Simulation summary

Formula & Space group & System & Functional & Result & lab value \\
\hline
BaHgSnTe4 & Ama2 & treated as non-magnetic & r2SCAN+rVV10 & mass density 6.10 g cm⁻³; E_coh per atom 3.07 eV atom⁻¹ & - \\
ReCoCu2AuGe & P3m1 & - & r2SCAN & mass density 12.97 g cm⁻³; E_hull (compound itself excluded from the hull) 330 meV/atom; E_coh per atom 4.29 eV atom⁻¹; density of states at the Fermi energy 0.41 per eV per atom & - \\
Mn3MoO6 & R3 & - & r2SCAN & mass density 5.36 g cm⁻³; E_coh per atom 5.28 eV atom⁻¹ & - \\
MoO (molybdenum monoxide) & P-1 & - & r2SCAN & mass density 7.72 g cm⁻³; E_hull (compound itself excluded from the hull) 65 meV/atom; E_coh per atom 5.75 eV atom⁻¹; density of states at the Fermi energy 0.28 per eV per atom & - \\
Ni3RuSb3 & Cmcm & - & r2SCAN+rVV10 & mass density 9.28 g cm⁻³; E_hull (compound itself excluded from the hull) 139 meV/atom; E_coh per atom 4.35 eV atom⁻¹; density of states at the Fermi energy 0.65 per eV per atom & - \\
Cu3Zn3In & P3m1 & - & r2SCAN & mass density 8.47 g cm⁻³; E_hull (compound itself excluded from the hull) 69 meV/atom; E_coh per atom 2.68 eV atom⁻¹; density of states at the Fermi energy 0.15 per eV per atom & - \\
KInSe2 & I4/mcm & - & r2SCAN+rVV10 & mass density 4.65 g cm⁻³; E_hull (compound itself excluded from the hull) -85 meV/atom; E_coh per atom 3.35 eV atom⁻¹ & - \\
Zn2SiO4 (zinc silicate) & P2_1/c & - & r2SCAN & mass density 4.97 g cm⁻³; E_coh per atom 4.91 eV atom⁻¹ & Zn2SiO4 (willemite, R-3): density 4 g/cm³ (specific gravity of mineral) \\
TiRu2 & P2_1/m & - & r2SCAN & mass density 9.77 g cm⁻³; E_hull (compound itself excluded from the hull) 48 meV/atom; E_coh per atom 6.27 eV atom⁻¹; density of states at the Fermi energy 0.48 per eV per atom & - \\
Ti5TaB9 & Cmcm & - & r2SCAN & mass density 6.09 g cm⁻³; E_hull (compound itself excluded from the hull) 1 meV/atom; E_coh per atom 6.84 eV atom⁻¹; density of states at the Fermi energy 0.24 per eV per atom & - \\
ZnGaAsPo & P6_3mc & - & r2SCAN & mass density 6.46 g cm⁻³; E_hull (compound itself excluded from the hull) 88 meV/atom; E_coh per atom 2.64 eV atom⁻¹; density of states at the Fermi energy 0.02 per eV per atom & - \\
Li7SbTe2 & Imm2 & - & r2SCAN & mass density 3.36 g cm⁻³; E_hull (compound itself excluded from the hull) 28 meV/atom; E_coh per atom 2.80 eV atom⁻¹ & - \\
Cs2ZnSi & Cmcm & - & r2SCAN & mass density 3.92 g cm⁻³; E_hull (compound itself excluded from the hull) 15 meV/atom; E_coh per atom 1.96 eV atom⁻¹ & - \\
Ti8Ta6N11 & R-3m & - & r2SCAN & mass density 9.91 g cm⁻³; E_coh per atom 7.10 eV atom⁻¹; density of states at the Fermi energy 0.40 per eV per atom & - \\
GdTa3O9 & P2_1/m & - & r2SCAN & mass density 8.58 g cm⁻³; E_hull (compound itself excluded from the hull) -1 meV/atom; E_coh per atom 7.41 eV atom⁻¹ & - \\
BaFeTe3 & P-1 & - & r2SCAN & mass density 5.30 g cm⁻³; E_hull (compound itself excluded from the hull) 103 meV/atom; E_coh per atom 3.51 eV atom⁻¹ & - \\
CoPt2Te4 & C2/m & - & r2SCAN+rVV10 & mass density 9.93 g cm⁻³; E_hull (compound itself excluded from the hull) 130 meV/atom; E_coh per atom 4.13 eV atom⁻¹; density of states at the Fermi energy 0.40 per eV per atom & - \\
Cu2Ga5O2N & Cc & - & r2SCAN & mass density 6.26 g cm⁻³; E_hull (compound itself excluded from the hull) 100 meV/atom; E_coh per atom 4.03 eV atom⁻¹; density of states at the Fermi energy 0.10 per eV per atom & - \\
Cs3MnCl5 & I4/mcm & - & r2SCAN+U & mass density 3.28 g cm⁻³; E_hull (compound itself excluded from the hull) 6 meV/atom & density 3.3 g/cm³ (Cs3CoCl5 type, X-ray density) \\
Si2S5 & C2/c & - & r2SCAN+rVV10 & mass density 1.97 g cm⁻³; E_hull (compound itself excluded from the hull) 56 meV/atom; E_coh per atom 4.16 eV atom⁻¹ & - \\
ScSiSe & P-3m1 & - & r2SCAN+rVV10 & mass density 3.78 g cm⁻³; E_hull (compound itself excluded from the hull) 256 meV/atom; E_coh per atom 4.96 eV atom⁻¹; density of states at the Fermi energy 0.17 per eV per atom & - \\
HfOsB2 & Pnma & - & r2SCAN & mass density 14.27 g cm⁻³; E_hull (compound itself excluded from the hull) 84 meV/atom; E_coh per atom 7.43 eV atom⁻¹; density of states at the Fermi energy 0.21 per eV per atom & - \\
La2NiSn6 & Amm2 & - & r2SCAN & mass density 7.24 g cm⁻³; E_hull (compound itself excluded from the hull) -1 meV/atom; E_coh per atom 4.11 eV atom⁻¹; density of states at the Fermi energy 0.29 per eV per atom & - \\
Ta2Bi2O & P1 & - & r2SCAN+rVV10 & mass density 11.59 g cm⁻³; E_hull (compound itself excluded from the hull) 108 meV/atom; E_coh per atom 5.71 eV atom⁻¹; density of states at the Fermi energy 0.31 per eV per atom & - \\